Relaxed structures from a DFT study of these cases:
- W on Ga's site with added H near the interface of amorphous Al2O3 on amorphous InGa3Zn2O8
- W on Ga's site near the interface of amorphous Al2O3 on amorphous InGa3Zn2O8

They can include metastable forms and reference structures, such as a clean host or a free molecule. Learned potentials proposed many of the starting structures, and made any amorphous part.

A periodic cell (Al52Ga29In10O158WZn20, charge +2, net moment 1 μB), relaxed in r2SCAN:
270
Lattice="11 0 0 0 11 0 0 0 25.3497" pbc="T T T"
Ga 8.372 4.004 0.216
O 7.811 9.342 0.244
In 2.436 3.929 0.299
O 0.259 10.005 0.268
Zn 3.538 0.892 0.511
Zn 7.286 0.229 0.646
Ga 5.485 5.122 0.918
O 5.881 7.11 0.86
Ga 3.178 7.306 1.024
Ga 9.562 9.167 0.96
O 3.649 5.498 1.061
O 8.911 5.581 1.14
O 5.726 3.122 1.172
In 10.925 6.256 1.302
O 1.4 7.836 1.258
O 3.35 10.184 1.411
O 2.937 2.393 1.629
O 8.901 2.921 1.596
Zn 10.866 2.985 1.619
O 0.269 1.093 1.68
Zn 1.504 9.985 1.825
O 8.857 10.623 2.112
O 6.034 0.306 2.29
O 0.655 4.541 2.416
O 9.845 7.893 2.469
Ga 6.015 2.155 2.649
O 3.917 7.887 2.665
O 5.926 5.42 2.775
Zn 8.35 6.442 2.845
Ga 5.644 7.271 2.768
Ga 4.317 10.385 2.903
Ga 10.187 0.492 3.084
Zn 8.746 3.664 3.338
O 7.211 7.958 3.318
Ga 2.84 2.106 3.406
O 0.407 9.994 3.475
In 7.35 9.972 3.557
O 3.022 0.341 3.87
O 4.633 2.594 3.893
O 1.087 6.774 3.92
Ga 10.957 8.201 3.928
O 7.218 2.462 3.983
Zn 4.788 4.651 4.048
O 9.9 2.024 4.138
Ga 1.21 4.834 4.143
O 8.689 5.257 4.334
Zn 2.959 7.144 4.272
O 5.355 9.863 4.301
O 1.721 2.847 4.59
O 3.055 5.129 4.736
O 8.758 10.785 4.842
Zn 1.614 10.659 4.949
Ga 8.298 1.592 5.243
O 4.779 7.314 5.189
O 2.583 8.931 5.442
Ga 5.48 2.439 5.603
Zn 0.007 2.496 5.747
O 5.868 4.27 5.745
Ga 4.465 9.047 5.678
O 0.487 4.549 5.847
O 10.762 8.372 5.801
O 0.257 0.337 6.133
O 6.587 1.034 6.104
In 7.81 4.972 6.227
O 8.708 2.897 6.522
Zn 4.805 6.024 6.531
In 2.498 3.894 6.562
In 9.629 9.944 6.628
O 4.022 2.339 6.757
Ga 1.4 8.362 6.812
O 7.459 9.236 6.792
Zn 10.832 5.948 6.99
O 4.723 10.165 7.126
O 9.089 5.875 7.506
O 1.483 6.718 7.512
W 6.609 10.592 7.539
O 1.128 2.532 7.561
Zn 1.35 0.563 7.719
O 3.735 5.046 7.831
O 6.271 6.122 7.755
O 8.568 0.343 7.959
O 1.753 9.671 8.039
Ga 4.41 1.847 8.485
In 8.087 2.345 8.52
O 4.062 8.018 8.543
O 9.899 9.242 8.617
O 6.144 1.237 8.695
Ga 3.522 9.722 8.674
Ga 5.395 4.738 8.948
O 3.209 0.56 8.962
Zn 2.834 6.512 8.962
O 7.109 4.05 9.088
Ga 0.377 2.828 9.224
In 6.048 7.646 9.204
Zn 8.684 5.282 9.32
O 6.253 9.784 9.346
O 0.179 0.891 9.589
O 9.675 3.341 9.564
O 4.451 3.199 9.71
Ga 9.575 10.804 9.714
O 1.617 4.019 9.903
Ga 9.545 7.976 9.912
O 10.259 6.316 10.131
O 7.868 7.176 10.069
O 4.909 6.063 10.168
Zn 1.789 0.199 10.368
O 8.328 1.031 10.498
Zn 6.475 0.33 10.591
O 2.151 6.833 10.784
Ga 3.06 3.367 10.886
O 2.87 9.742 10.973
O 9.784 9.46 11.105
In 0.663 5.392 11.276
O 2.422 1.726 11.51
In 9.206 2.574 11.706
Ga 4.378 6.31 11.913
Zn 7.818 6.292 11.882
Ga 2.17 8.299 11.919
O 5.338 0.936 12.012
O 0.012 3.514 12.117
O 8.234 4.447 12.16
O 3.485 4.626 12.163
Zn 3.667 0.095 12.361
O 6.047 7.008 12.39
Ga 1.08 1.481 12.838
O 10.312 1.01 12.856
Ga 9.843 9.089 12.92
O 3.503 7.566 13.017
O 0.644 8.334 13.04
O 8.507 7.794 13.075
Ga 6.18 1.788 13.402
O 0.598 5.645 13.356
O 2.036 10.94 13.413
O 8.029 2.05 13.592
O 5.994 3.61 13.633
Ga 6.745 8.257 13.596
Zn 4.122 4.035 13.838
Al 7.826 4.038 13.839
O 6.579 10.054 13.798
Al 0.163 4.035 13.912
O 1.39 2.738 14.064
Al 0.716 7.069 14.326
O 9.708 10.003 14.506
Ga 9.444 0.911 14.618
O 9.519 3.958 14.614
O 7.488 5.567 14.791
Al 3.763 7.505 14.868
O 4.216 5.687 14.996
O 5.508 1.339 15.12
O 5.781 7.598 15.119
O 3.428 9.303 15.118
Al 2.051 10.432 15.108
O 2.118 6.805 15.296
Al 6.48 10.833 15.348
O 10.355 7.267 15.386
O 3.31 3.41 15.555
Al 5.879 5.768 15.638
Al 8.785 6.472 15.716
Al 1.5 2.481 15.841
O 0.836 4.28 15.845
O 8.064 0.374 15.936
O 10.563 1.884 15.925
Al 2.545 5.119 15.859
O 2.315 0.912 16.021
Al 9.974 8.971 16.013
O 0.735 9.614 16.022
O 8.278 8.186 16.101
Al 4.817 2.669 16.188
Al 9.829 3.548 16.406
O 5.845 4.1 16.484
O 5.777 9.786 16.551
Al 6.622 8.189 16.755
Al 4.11 9.35 16.766
O 9.034 5.175 16.939
O 8.142 2.862 16.978
O 4.088 7.627 17.011
O 6.717 6.342 17.2
Al 7.366 4.417 17.372
Al 8.024 1.205 17.5
O 2.624 5.288 17.605
O 4.364 1.906 17.667
O 2.955 10.175 17.679
O 1.617 2.552 17.759
Al 1.207 9.601 17.756
Al 2.74 0.997 17.91
Al 2.921 6.958 18.148
O 10.243 9.106 18.074
O 10.394 3.467 18.222
O 1.455 7.937 18.251
O 6.598 0.607 18.352
Al 1.277 4.315 18.367
O 9.426 0.807 18.497
Al 10.991 1.787 18.518
O 6.928 8.519 18.479
O 0.969 0.197 18.558
O 0.205 5.698 18.687
Al 7.327 6.821 18.945
Al 9.535 5.041 19.006
Al 10.826 7.418 18.988
O 7.589 4.745 19.105
O 9.071 6.849 19.108
Al 5.179 1.53 19.213
Al 9.517 10.229 19.333
Al 6.448 10.043 19.375
O 3.442 0.915 19.68
O 4.803 9.322 19.658
O 3.555 6.78 19.764
O 6.003 2.883 20.135
O 2.012 4.207 20.058
O 6.043 6.422 20.103
O 0.549 1.891 20.231
O 8.026 10.059 20.234
Al 1.072 0.133 20.443
Al 6.201 4.678 20.507
O 5.746 0.422 20.631
Al 4.978 7.806 20.644
O 2.184 9.71 20.599
O 0.238 7.487 20.717
O 10.524 10.298 20.742
Al 3.857 10.448 20.675
O 9.788 4.725 20.78
Al 3.033 5.479 20.807
Al 1.405 3.008 21.234
O 4.467 4.622 21.424
Al 6.593 1.765 21.464
Al 0.156 5.802 21.567
Al 1.801 8.13 21.551
O 6.317 8.533 21.651
O 8.287 2.229 21.949
O 1.913 6.247 21.908
O 3.677 8.149 21.915
Al 7.69 9.506 21.885
O 7.229 4.817 22.023
Al 8.824 3.989 22.086
O 1.078 0.396 22.234
O 2.801 2.418 22.201
O 0.572 4.004 22.378
O 3.975 10.883 22.509
Al 10.706 10.175 22.559
Al 4.212 3.372 22.651
O 9.191 9.032 22.712
O 5.699 2.429 22.842
O 7.156 0.012 22.865
Al 2.544 0.823 22.99
O 10.203 6.057 23.032
O 0.883 8.842 23.055
Al 6.656 5.726 23.436
Al 8.458 1.25 23.464
Al 4.236 7.866 23.531
Al 5.436 10.71 23.526
O 5.103 6.386 23.63
Al 9.395 7.478 23.582
O 10.012 0.487 23.828
O 9.234 3.836 23.876
Al 10.979 4.3 23.983
O 7.708 7.056 23.974
O 5.423 9.073 24.203
O 4.095 3.448 24.415
O 2.069 0.729 24.642
Al 5.798 2.564 24.734
O 2.879 7.995 24.662
O 6.675 4.524 24.817
Al 1.061 8.467 24.811
O 5.231 0.806 24.91
O 7.568 1.847 24.868
O 0.455 2.799 25.022
Al 6.69 8.113 25.009
O 0.963 5.32 25.054
O 10.281 7.807 25.085
Al 0.353 0.902 25.15

A periodic cell (Al52Ga29In10O158WZn20, charge +3), relaxed in r2SCAN:
270
Lattice="11 0 0 0 11 0 0 0 25.3497" pbc="T T T"
Ga 8.365 3.957 0.209
O 7.804 9.336 0.25
In 2.439 3.916 0.284
O 0.267 10.001 0.271
Zn 3.55 0.882 0.501
Zn 7.238 0.213 0.602
O 5.888 7.099 0.849
Ga 5.49 5.111 0.902
Ga 3.173 7.286 1.022
Ga 9.563 9.166 0.952
O 3.653 5.481 1.064
O 8.91 5.544 1.133
O 5.743 3.109 1.171
In 10.914 6.246 1.285
O 1.399 7.824 1.266
O 3.361 10.177 1.41
O 2.952 2.387 1.622
O 8.89 2.888 1.611
Zn 10.862 2.989 1.61
O 0.285 1.099 1.678
Zn 1.516 9.959 1.82
O 8.874 10.607 2.114
O 6.047 0.296 2.288
O 0.634 4.545 2.431
O 9.847 7.876 2.469
Ga 6.029 2.141 2.645
Ga 5.655 7.259 2.741
O 3.923 7.87 2.664
O 5.94 5.407 2.762
Zn 8.349 6.419 2.824
Ga 4.331 10.382 2.897
Ga 10.204 0.486 3.062
Zn 8.748 3.643 3.338
O 7.214 7.932 3.328
Ga 2.849 2.094 3.393
In 7.369 9.948 3.531
O 0.419 9.986 3.477
O 3.039 0.334 3.874
O 4.642 2.583 3.888
Ga 10.96 8.192 3.921
O 7.191 2.426 4.038
Zn 4.786 4.632 4.011
O 1.105 6.777 3.961
O 9.904 2.004 4.143
Ga 1.208 4.837 4.145
O 8.703 5.237 4.321
Zn 2.977 7.127 4.266
O 5.37 9.855 4.295
O 1.736 2.829 4.59
O 3.066 5.108 4.728
Zn 1.621 10.66 4.94
O 8.755 10.766 4.851
O 4.771 7.299 5.202
Ga 8.331 1.565 5.25
O 2.601 8.959 5.483
Ga 5.523 2.437 5.583
Zn 0.044 2.474 5.727
O 5.884 4.273 5.735
Ga 4.475 9.031 5.661
O 10.77 8.363 5.804
O 0.499 4.529 5.853
O 0.267 0.33 6.142
O 6.6 1.005 6.174
In 7.837 4.962 6.205
O 8.694 2.882 6.528
In 2.523 3.866 6.537
Zn 4.837 5.971 6.5
In 9.643 9.936 6.622
O 4.058 2.312 6.744
O 7.456 9.259 6.747
Ga 1.407 8.337 6.802
Zn 10.857 5.925 7.008
O 4.877 10.148 7.084
O 9.102 5.86 7.502
O 1.519 6.698 7.513
O 1.157 2.517 7.562
W 6.606 10.577 7.56
Zn 1.353 0.535 7.728
O 3.751 5.025 7.817
O 6.27 6.119 7.763
O 8.499 0.345 7.915
O 1.631 9.611 8.103
Ga 4.38 1.805 8.477
In 8.083 2.35 8.521
O 4.091 8.107 8.611
O 9.816 9.269 8.63
O 6.118 1.21 8.736
O 3.168 0.508 8.938
Ga 5.385 4.715 8.94
Zn 2.874 6.485 8.957
Ga 3.244 9.616 9.012
O 7.097 4.04 9.11
Ga 0.37 2.857 9.191
In 6.061 7.618 9.212
Zn 8.678 5.284 9.318
O 6.47 9.793 9.291
O 0.154 0.915 9.583
O 9.672 3.357 9.558
O 4.43 3.169 9.694
Ga 9.586 10.799 9.755
O 1.612 4.032 9.902
Ga 9.543 7.98 9.923
O 4.862 6.053 10.145
O 10.266 6.324 10.112
O 7.871 7.166 10.075
Zn 1.758 0.333 10.43
O 8.341 1.04 10.481
Zn 6.486 0.399 10.606
O 2.139 6.858 10.766
Ga 3.062 3.4 10.883
O 2.782 9.751 10.935
O 9.808 9.457 11.119
In 0.655 5.401 11.277
O 2.451 1.764 11.556
In 9.216 2.591 11.709
Ga 4.376 6.326 11.912
Zn 7.82 6.303 11.902
Ga 2.136 8.287 11.942
O 5.335 0.942 12.02
O 0.028 3.512 12.126
O 8.245 4.461 12.154
O 3.485 4.648 12.164
O 6.04 7.05 12.347
Zn 3.673 0.166 12.457
O 10.307 1.006 12.844
Ga 1.061 1.511 12.857
Ga 9.836 9.102 12.94
O 3.502 7.594 13.006
O 8.494 7.816 13.069
O 0.634 8.347 13.061
Ga 6.187 1.805 13.413
O 0.579 5.664 13.35
O 2.027 10.944 13.404
O 8.033 2.058 13.578
O 5.998 3.626 13.612
Ga 6.734 8.277 13.594
Zn 4.125 4.045 13.841
Al 7.829 4.056 13.835
O 6.568 10.075 13.789
Al 0.166 4.056 13.932
O 1.398 2.757 14.072
Al 0.701 7.075 14.344
O 9.703 10.017 14.518
Ga 9.436 0.921 14.626
O 9.514 3.963 14.611
O 7.485 5.588 14.774
Al 3.761 7.519 14.873
O 4.216 5.701 14.983
O 5.496 1.351 15.113
O 5.774 7.611 15.106
O 3.426 9.319 15.11
Al 2.042 10.438 15.115
O 2.116 6.813 15.287
Al 6.471 10.843 15.348
O 10.342 7.276 15.397
O 3.311 3.424 15.554
Al 5.878 5.779 15.632
Al 8.769 6.487 15.729
Al 1.497 2.494 15.848
O 0.835 4.298 15.832
O 8.053 0.39 15.932
O 10.558 1.896 15.912
Al 2.545 5.13 15.858
O 2.31 0.924 16.012
Al 9.966 8.981 16.031
O 0.731 9.617 16.022
O 8.267 8.204 16.096
Al 4.811 2.68 16.194
Al 9.813 3.551 16.408
O 5.845 4.11 16.471
O 5.77 9.794 16.546
Al 6.615 8.201 16.757
Al 4.105 9.361 16.766
O 9.023 5.178 16.933
O 8.131 2.865 16.976
O 4.079 7.636 16.996
O 6.716 6.353 17.189
Al 7.358 4.42 17.374
Al 8.015 1.209 17.504
O 2.622 5.297 17.602
O 4.358 1.913 17.667
O 2.946 10.185 17.672
O 1.611 2.563 17.756
Al 1.202 9.607 17.759
Al 2.733 1.004 17.913
Al 2.919 6.967 18.148
O 10.238 9.114 18.066
O 10.386 3.471 18.218
O 1.451 7.943 18.25
O 6.589 0.608 18.351
Al 1.279 4.324 18.373
O 9.422 0.812 18.493
Al 10.984 1.795 18.525
O 6.922 8.524 18.479
O 0.965 0.207 18.555
O 0.202 5.701 18.684
Al 7.324 6.828 18.946
Al 9.531 5.046 19.008
Al 10.825 7.42 18.99
O 7.584 4.754 19.102
O 9.069 6.855 19.1
Al 5.173 1.533 19.214
Al 9.514 10.235 19.332
Al 6.443 10.046 19.382
O 3.438 0.918 19.679
O 4.795 9.326 19.651
O 3.556 6.784 19.76
O 6.002 2.886 20.129
O 2.015 4.21 20.057
O 6.043 6.428 20.105
O 0.547 1.897 20.232
O 8.025 10.064 20.232
Al 1.07 0.136 20.443
Al 6.199 4.682 20.506
O 5.744 0.424 20.631
Al 4.976 7.812 20.642
O 2.18 9.71 20.595
O 0.235 7.486 20.718
O 10.523 10.3 20.74
Al 3.851 10.448 20.672
O 9.787 4.73 20.78
Al 3.037 5.483 20.806
Al 1.409 3.011 21.233
O 4.469 4.625 21.424
Al 6.596 1.768 21.456
Al 1.8 8.131 21.549
Al 0.16 5.8 21.567
O 6.312 8.549 21.646
O 8.291 2.225 21.939
O 1.915 6.25 21.906
O 3.676 8.151 21.914
Al 7.695 9.507 21.882
O 7.23 4.812 22.019
Al 8.825 3.983 22.079
O 1.077 0.397 22.233
O 2.802 2.42 22.199
O 0.576 4.006 22.376
O 3.973 10.883 22.505
Al 4.216 3.369 22.645
Al 10.708 10.173 22.557
O 9.195 9.029 22.709
O 5.701 2.422 22.837
O 7.165 0.009 22.868
Al 2.544 0.824 22.986
O 10.215 6.052 23.041
O 0.884 8.841 23.055
Al 6.66 5.72 23.431
Al 8.467 1.251 23.456
Al 4.233 7.862 23.53
Al 5.44 10.702 23.509
O 5.108 6.387 23.633
Al 9.399 7.474 23.576
O 10.017 0.484 23.83
O 9.236 3.827 23.87
Al 10.976 4.311 23.976
O 7.712 7.052 23.965
O 5.42 9.071 24.2
O 4.103 3.439 24.413
O 2.076 0.733 24.64
Al 5.804 2.562 24.724
O 2.877 7.986 24.665
O 6.674 4.511 24.809
Al 1.063 8.463 24.808
O 5.255 0.792 24.909
O 7.579 1.859 24.86
O 0.453 2.802 25.023
Al 6.689 8.107 24.994
Al 0.36 0.9 25.146
O 0.971 5.317 25.055
O 10.279 7.804 25.085

A periodic cell (Al52Ga29In10O158WZn20, charge +1, net moment 2 μB), relaxed in r2SCAN:
270
Lattice="11 0 0 0 11 0 0 0 25.3497" pbc="T T T"
O 7.819 9.352 0.236
Ga 8.359 3.971 0.257
O 0.222 9.947 0.259
In 2.459 3.972 0.42
Zn 3.524 0.864 0.501
Zn 7.37 0.255 0.671
O 5.833 7.171 0.929
Ga 5.5 5.178 0.951
Ga 3.197 7.375 1.037
Ga 9.553 9.115 0.955
O 3.658 5.554 1.115
O 5.733 3.141 1.2
O 8.902 5.542 1.181
O 1.382 7.781 1.225
In 10.919 6.202 1.259
O 3.313 10.138 1.357
O 2.953 2.353 1.636
O 8.934 2.881 1.617
O 0.304 0.986 1.74
Zn 10.887 2.883 1.71
Zn 1.47 10.03 1.841
O 8.869 10.603 2.105
O 6.026 0.256 2.244
O 0.773 4.478 2.336
O 9.847 7.85 2.437
Ga 5.995 2.094 2.636
O 3.91 7.975 2.7
O 5.932 5.435 2.805
Zn 8.341 6.43 2.864
Ga 5.622 7.277 2.908
Ga 4.285 10.242 2.864
Ga 10.176 0.418 3.159
Zn 8.724 3.643 3.349
O 7.231 7.958 3.346
Ga 2.85 2.024 3.41
O 0.403 9.92 3.503
In 7.344 9.98 3.552
O 2.998 0.247 3.822
O 4.632 2.533 3.896
O 1.085 6.716 3.873
Ga 10.944 8.133 3.922
O 7.22 2.409 3.961
Zn 4.799 4.579 4.032
O 9.921 2.016 4.136
Ga 1.25 4.784 4.103
O 8.691 5.236 4.344
Zn 2.941 7.126 4.28
O 5.354 9.868 4.3
O 1.743 2.816 4.572
O 3.078 5.118 4.718
O 8.802 10.774 4.815
Zn 1.632 10.584 4.964
O 4.845 7.286 5.114
Ga 8.314 1.579 5.244
O 2.616 8.857 5.464
Ga 5.491 2.396 5.605
Zn 0.021 2.48 5.744
O 5.883 4.227 5.729
Ga 4.5 9.013 5.678
O 0.504 4.529 5.804
O 10.777 8.301 5.807
O 0.278 0.302 6.124
O 6.614 0.999 6.096
In 7.82 4.963 6.249
O 8.719 2.883 6.522
Zn 4.84 5.98 6.47
In 2.51 3.876 6.555
In 9.655 9.907 6.621
O 4.025 2.305 6.747
Ga 1.409 8.322 6.837
O 7.484 9.21 6.777
Zn 10.848 5.925 6.945
O 4.745 10.151 7.117
O 1.128 2.523 7.55
O 9.121 5.861 7.518
O 1.498 6.675 7.532
W 6.64 10.566 7.536
Zn 1.356 0.549 7.715
O 6.295 6.114 7.709
O 3.771 5.032 7.801
O 8.583 0.321 7.959
O 1.768 9.651 8.041
Ga 4.422 1.828 8.478
In 8.098 2.33 8.518
O 4.085 8.005 8.515
O 9.923 9.226 8.622
Ga 3.544 9.711 8.649
O 6.155 1.218 8.687
Ga 5.414 4.721 8.921
Zn 2.875 6.491 8.947
O 3.22 0.542 8.961
O 7.129 4.048 9.07
Ga 0.387 2.825 9.216
In 6.076 7.627 9.174
Zn 8.731 5.266 9.329
O 6.285 9.764 9.343
O 0.184 0.887 9.586
O 9.686 3.343 9.568
O 4.468 3.186 9.699
Ga 9.581 10.796 9.71
O 1.635 4.014 9.896
Ga 9.562 7.965 9.915
O 4.934 6.046 10.14
O 7.891 7.145 10.058
O 10.306 6.323 10.158
Zn 1.795 0.188 10.357
O 8.335 1.034 10.497
Zn 6.482 0.325 10.584
O 2.263 6.819 10.822
Ga 3.079 3.353 10.875
O 2.876 9.744 10.991
O 9.771 9.455 11.111
In 0.717 5.391 11.281
O 2.429 1.721 11.508
In 9.209 2.585 11.696
Ga 4.31 6.343 11.857
Zn 7.775 6.293 11.872
Ga 2.17 8.32 11.941
O 5.345 0.949 12.007
O 0.018 3.524 12.12
O 8.229 4.455 12.161
O 3.48 4.626 12.151
Zn 3.671 0.105 12.35
O 6.003 7.035 12.357
Ga 1.081 1.487 12.828
O 10.31 1.024 12.859
Ga 9.822 9.079 12.921
O 3.491 7.582 13.045
O 0.632 8.331 13.041
O 8.479 7.791 13.084
Ga 6.181 1.802 13.396
O 0.634 5.647 13.365
O 2.037 10.948 13.416
O 8.03 2.065 13.601
O 5.995 3.622 13.645
Ga 6.712 8.267 13.572
Al 7.827 4.047 13.839
Zn 4.127 4.063 13.827
O 6.571 10.064 13.795
Al 0.17 4.042 13.907
O 1.388 2.737 14.066
Al 0.723 7.074 14.333
O 9.701 10.008 14.502
Ga 9.445 0.921 14.612
O 9.525 3.979 14.614
O 7.484 5.578 14.79
Al 3.76 7.52 14.876
O 4.21 5.702 15.008
O 5.51 1.353 15.12
O 5.774 7.612 15.115
O 3.426 9.317 15.134
Al 2.055 10.452 15.107
O 2.115 6.824 15.322
Al 6.479 10.846 15.342
O 10.354 7.28 15.382
O 3.313 3.422 15.549
Al 5.877 5.784 15.635
Al 8.78 6.49 15.707
Al 1.509 2.496 15.839
O 0.847 4.291 15.844
O 8.064 0.386 15.935
O 10.56 1.894 15.926
Al 2.55 5.131 15.865
O 2.323 0.928 16.027
Al 9.973 8.986 16.01
O 0.735 9.638 16.018
O 8.279 8.199 16.108
Al 4.82 2.684 16.182
Al 9.826 3.558 16.398
O 5.842 4.117 16.483
O 5.778 9.803 16.55
Al 6.619 8.205 16.755
Al 4.113 9.368 16.776
O 9.024 5.189 16.935
O 8.136 2.88 16.981
O 4.097 7.647 17.03
O 6.708 6.363 17.196
Al 7.354 4.435 17.375
Al 8.023 1.221 17.495
O 2.639 5.295 17.614
O 4.373 1.935 17.671
Al 1.216 9.629 17.748
O 2.965 10.203 17.691
O 1.625 2.57 17.761
Al 2.751 1.025 17.915
O 10.241 9.127 18.06
O 10.402 3.482 18.197
Al 2.918 6.971 18.152
O 1.463 7.966 18.233
O 6.596 0.633 18.35
Al 1.268 4.336 18.358
O 9.425 0.82 18.492
Al 10.99 1.803 18.506
O 6.916 8.54 18.481
O 0.969 0.215 18.555
O 0.2 5.736 18.604
Al 7.32 6.838 18.945
Al 9.537 5.071 18.953
Al 10.825 7.444 18.95
O 7.576 4.792 19.1
O 9.069 6.88 19.087
Al 5.19 1.573 19.226
Al 9.509 10.24 19.328
Al 6.444 10.076 19.376
O 3.449 0.956 19.684
O 4.801 9.36 19.674
O 3.522 6.804 19.783
O 6.001 2.936 20.143
O 1.961 4.244 20.077
O 6.029 6.459 20.111
O 0.541 1.902 20.22
O 8.019 10.078 20.232
Al 1.058 0.148 20.442
Al 6.207 4.719 20.535
O 5.765 0.48 20.638
O 2.187 9.74 20.602
O 9.837 4.714 20.684
O 0.254 7.511 20.673
Al 4.966 7.839 20.655
O 10.515 10.305 20.737
Al 3.853 10.494 20.675
Al 2.998 5.505 20.833
Al 1.356 3.028 21.241
O 4.438 4.656 21.448
Al 6.614 1.84 21.488
Al 0.099 5.842 21.529
Al 1.789 8.151 21.543
O 6.292 8.582 21.673
O 1.849 6.246 21.937
O 3.655 8.146 21.922
Al 7.666 9.563 21.894
O 8.294 2.347 21.987
O 7.239 4.889 22.044
Al 8.923 4.206 22.148
O 1.055 0.416 22.23
O 2.754 2.458 22.236
O 0.458 3.965 22.4
O 3.968 10.916 22.497
Al 10.683 10.188 22.56
Al 4.178 3.41 22.684
O 9.161 9.066 22.712
O 9.874 6.052 22.789
O 7.154 0.078 22.863
O 5.679 2.488 22.854
Al 2.523 0.832 22.995
O 0.862 8.844 23.039
Al 8.472 1.34 23.468
Al 6.631 5.755 23.468
Al 9.309 7.489 23.549
Al 4.229 7.897 23.538
Al 5.433 10.753 23.525
O 5.073 6.407 23.663
O 9.996 0.498 23.838
O 9.265 3.819 23.954
O 7.647 7.096 24.026
Al 0.033 4.021 24.069
O 5.404 9.114 24.215
O 4.068 3.485 24.449
O 2.053 0.634 24.636
O 2.867 8.008 24.653
Al 5.771 2.597 24.756
O 6.669 4.553 24.847
Al 1.046 8.44 24.797
O 5.199 0.851 24.89
O 7.557 1.881 24.888
O 0.923 5.223 24.997
O 10.276 7.738 25.022
O 0.475 2.654 25.1
Al 6.647 8.152 25.06
Al 0.348 0.81 25.18
